DFT results

[SevenNet-0 (machine-learned potential)] Ga₂Zn₃CdAg₂S₈ (P1, #1), uniaxial strain ε = +3% along [010]: volume = 22 Å³/atom